Computed values

Task: estimate the r2SCAN result for V5Fe6Ga (space group Immm).
Answer: mean Bader charge (V) 0.83 e, mean Bader charge (Fe) -0.64 e and mean Bader charge (Ga) -0.31 e

Task: estimate the r2SCAN result for Zr2FeH5 (space group P4/ncc).
Answer: mean Bader charge (Zr) 1.68 e, mean Bader charge (Fe) -0.01 e and mean Bader charge (H) -0.67 e